[r2SCAN+rVV10] Zn4MnSe5 in I-4, no. 82: bulk modulus = 65 GPa
[DFT-r2SCAN] BaCuAu in P-6m2: bulk modulus = 50 GPa
[DFT-r2SCAN] Y3FeGa3Sn2 in P-62m: bulk modulus = 73 GPa
[r2SCAN+U] lukechangite Na3Ce2(CO3)4F: bulk modulus = 84 GPa